With WC, we obtain for FeCo3 in Pm-3m a N(E) within ~0.2 eV of E$_F$ of 1.028 states/eV per atom, a spin polarisation near the Fermi level of -64.95 %, a largest local spin magnetic moment μ$_{spin}$ of 2.556 μ_B and a ΔE (vs. Cmmm phase) of -7.40 meV atom⁻¹.
Calculations on NbV$_2$Si$_6$ in C222 (pressure: 6 GPa) with PBEsol yield a N(E) within ~0.2 eV of E$_F$ of 0.481 states/eV per atom.
With PBE, we obtain for Ag$_2$SeP in R-3m (pressure: 2.5 GPa) a N(E) within ~0.2 eV of E$_F$ of 0.491 states/eV per atom and an avg. Fermi velocity v$_F$ of 6.836 10⁵ m/s.
Calculations on PdPb$_2$Zn in Pmm2 with revPBE yield a N(E) within ~0.2 eV of E$_F$ of 0.410 states/eV per atom.
Calculations on SrIn$_2$Al$_2$ in Imm2 with LAK yield a N(E) within ~0.2 eV of E$_F$ of 0.214 states/eV per atom.
With r2SCAN+SOC, we obtain for Nb$_2$PtCu in P4/mmm a N(E) within ~0.2 eV of E$_F$ of 1.009 states/eV per atom.
With rev-vdW-DF2, we obtain for SbB$_3$N$_4$ in P-6m2 a N(E) within ~0.2 eV of E$_F$ of 0.304 states/eV per atom.
With PBE, we obtain for Sn$_4$Ge$_3$ in C2/m (pressure: 4 GPa) (remark: doubtful) a N(E) within ~0.2 eV of E$_F$ of 0.463 states/eV per atom.
With PBE, we obtain for B2 YRh in Pm-3m (at 4 GPa) (remark: doubtful) a N(E) within ~0.2 eV of E$_F$ of 0.527 states/eV per atom and an avg. Fermi velocity v$_F$ of 4.906 10⁵ m/s.
Calculations on Sn3SiGe4 in Amm2 (+1.6% uniaxial strain along [001], other dimensions held) with PBE yield a N(E) within ~0.2 eV of E$_F$ of 0.100 states/eV per atom, an energy relative to the unstrained structure of 1.766 meV atom⁻¹ and a longitudinal stress in uniaxial tension (+) or compression (−) of 1.254 GPa.
With TPSS, we obtain for Ti$_4$MoAl$_3$ in Cm (-3% (100) biaxial strain) (remark: doubtful: the average over energy may be far from the value at the Fermi level itself, and can even change the other way) a N(E) within ~0.2 eV of E$_F$ of 0.844 states/eV per atom.
With LDA, we obtain for SnTaMoSe6 in P3m1 a N(E) within ~0.2 eV of E$_F$ of 0.400 states/eV per atom.
With PBE, we obtain for EuGa$_4$ in I4/mmm (+3% (001) biaxial strain) (remark: doubtful) a N(E) within ~0.2 eV of E$_F$ of 0.488 states/eV per atom and a spin polarisation near the Fermi level of 38.28 %.
With PBEsol, we obtain for Hf$_2$NbVN$_4$ in C2/m (+0.8% uniaxial strain parallel to [010]) a N(E) within ~0.2 eV of E$_F$ of 0.398 states/eV per atom, a spin polarisation near the Fermi level of -2.69 %, a largest local spin magnetic moment μ$_{spin}$ of 0.459 μ_B, an energy relative to the unstrained structure of 0.755 meV atom⁻¹ and a longitudinal stress in uniaxial tension (+) or compression (−) of 2.875 GPa.
With PBE, we obtain for LaRu$_2$Ge$_2$ in I4/mmm a N(E) within ~0.2 eV of E$_F$ of 0.462 states/eV per atom.
Calculations on La$_2$PtSiO$_6$ in P4/mmm with LAK (remark: doubtful) yield a N(E) within ~0.2 eV of E$_F$ of 0.039 states/eV per atom.
With PBE, we obtain for Ag$_5$CuSn$_2$ in Pm a N(E) within ~0.2 eV of E$_F$ of 0.260 states/eV per atom.
With PBE+D3, we obtain for LiAu in P2/m a N(E) within ~0.2 eV of E$_F$ of 0.277 states/eV per atom.
With PBEsol, we obtain for Ba$_2$TiNbS$_6$ in P-3m1 (-1.6% uniaxial strain parallel to [1-100]) (remark: doubtful) a N(E) within ~0.2 eV of E$_F$ of 0.112 states/eV per atom.
Calculations on FeNbSe$_4$ in P2/m (pressure: 3 GPa) with PBEsol yield a N(E) within ~0.2 eV of E$_F$ of 0.636 states/eV per atom and a largest local spin magnetic moment μ$_{spin}$ of 0.000 μ_B.
Calculations on FeCo$_7$ in P-6m2 (-0.8% (0001) biaxial strain) with PBEsol yield a N(E) within ~0.2 eV of E$_F$ of 0.962 states/eV per atom, a spin polarisation near the Fermi level of -57.39 %, a largest local spin magnetic moment μ$_{spin}$ of 2.345 μ_B and an average in-plane stress (σ$_{xx}$ + σ$_{yy}$)/2 (tensile > 0) of -4.470 GPa.
Calculations on CaAgGaSb2 in P3m1 (+1% biaxial strain in the (0001) plane) with PW91 yield a N(E) within ~0.2 eV of E$_F$ of 0.286 states/eV per atom.
Calculations on CuSr$_2$SbO$_6$ in Fm$\bar{3}$m (uniaxially strained by -1% along [001]) with PBEsol yield a N(E) within ~0.2 eV of E$_F$ of 0.329 states/eV per atom, a largest local spin magnetic moment μ$_{spin}$ of 0.012 μ_B, an energy relative to the unstrained structure of 0.525 meV atom⁻¹ and a longitudinal stress in uniaxial tension (+) or compression (−) of -1.282 GPa.
Calculations on V$_6$SbN$_2$ in P312 with LDA yield a N(E) within ~0.2 eV of E$_F$ of 0.837 states/eV per atom.